Computed values

* unsupported (100) nanosheet comprising 6 cationic layers of antipolar Pbca-ZrO2, indexed on a 10.1 × 5.3 × 5.1 Å cell, with 1 × (O replaced by 2 Cl) on each face per 27 Å² cell: one-shot HSE06 on r2SCAN+rVV10 orbitals and geometries (remark: not checked against measurements; the k-mesh can miss a band edge) ionisation energy (mean of both faces) 8.49 eV, χ (mean of both faces) 4.24 eV, computed band gap E_g (counting any surface states) 4.25 eV
* self-supporting (110)-cut sheet of orthorhombic HfO2 (polar space group Pmn2_1, No. 31) made up of 5 layers of cations, indexed on a 3.4 × 5.1 × 3.8 Å cell, at +1.5% biaxial strain, bare: r2SCAN+rVV10 (remark: not checked against measurements; the k-mesh can miss a band edge) ionisation energy (mean of both faces) 7.13 eV, χ (mean of both faces) 3.08 eV, computed band gap E_g (counting any surface states) 4.05 eV
* a free-standing (010) film of 6 cation layers cut from monoclinic (P21/c) Hf0.5Zr0.5O2, Hf and Zr in alternate planes, 1×2 cell, bare: one-shot HSE06 on r2SCAN+rVV10 orbitals and geometries (remark: this method missed its lab check; the k-mesh can miss a band edge) ionization energy (IE) from the bulk VBM to the mean vacuum level of the two faces 8.90 eV
* free-standing rutile (P42/mnm) TiO2(101) slab with 6 cation layers, 2×1 cell, with 2 × (O added as a peroxide) on each face per 50 Å² cell: one-shot HSE06 on r2SCAN+rVV10 orbitals and geometries (remark: this method missed its lab check; the k-mesh can miss a band edge) ionization energy (IE) from the bulk VBM to the mean vacuum level of the two faces 8.06 eV